First-principles data

Calculations on adsorbed SiH3SiH2 on Ru(0001) with preadsorbed O at 5.9 atoms/nm² (periodic surface cell of 1.02 square nanometres) with RPBE//rev-vdW-DF2 (remark: the same calculation in rev-vdW-DF2 missed its lab check on clean surfaces; an adsorbate has partly split; an adsorbed state may be short-lived) yield a change in adsorption energy relative to the clean surface (positive = weaker binding) of 1.16 eV.